Formula, System, Functional, Distance of its centre of mass from the sheet's mid-plane [Å], Lateral distance of its centre of mass from the defect's centre [Å], Angle between the line from the molecule's F to its H and the normal that points away from the sheet [degrees], Bader charge of the molecule [e], Shortest distance from the molecule's H to the sheet's N [Å], F-H bond length in the molecule [Å]
one HF molecule on free-standing graphene with an N_4V_2 defect (a divacancy whose 4 rim atoms are N), in its physisorption well, r2SCAN+rVV10, 2.10, 0.44, 156, -0.05, 1.79, 0.962